{"compound": "Ni5Cu5Zn2", "space_group": "C2/m", "method": "r²SCAN", "ε1 at 633 nm": -7.9, "absorptive part ε2 of the complex permittivity for 633 nm light": 18}
{"compound": "NiSi3P2", "space_group": "P1", "method": "r²SCAN", "ε1 at 633 nm": 22, "absorptive part ε2 of the complex permittivity for 633 nm light": 15}
{"compound": "Sc6BiP2Se3", "space_group": "C2/m", "method": "r²SCAN", "ε1 at 633 nm": 4.9, "absorptive part ε2 of the complex permittivity for 633 nm light": 7.7}
{"compound": "SrAg2", "space_group": "Imma", "method": "r²SCAN", "ε1 at 633 nm": -10, "absorptive part ε2 of the complex permittivity for 633 nm light": 15}